Computed values

An O atom (bonded to 1 In and 2 Ga; 3.80 Å from the defect) at interstitial H (charge +1; as a hydroxyl; nearest metals In at 2.4 Å, Zn at 2.5 Å, Zn at 2.6 Å, In at 2.6 Å and Ga at 2.7 Å) in amorphous InGaZnO4 was studied in LAK on r²SCAN geometries (remark: such values missed their lab check; a learned potential made the glass; the sign means little, as η is near 1), where its NQCC C_Q for ¹⁷O equals -2.78 MHz. Within r2SCAN, an O atom (bonded to 3 In and 1 Zn; 3.73 Å from the defect) at interstitial H (charge -1; as a hydroxyl; nearest metals Zn at 2.6 Å, In at 2.6 Å, Zn at 3.0 Å, In at 3.0 Å and In at 3.2 Å) in amorphous In-Ga-Zn-O (In:Ga:Zn = 5:1:3) (remark: such values missed their lab check; a learned potential made the glass; it may ionize in a larger cell; metals trap two of the electrons, and in HSE06 such forms are almost never as stable as charge +1; includes a lasting rearrangement of the glass) is found to have a NQCC C_Q for ¹⁷O of 3.01 MHz and a η_Q of 0.33.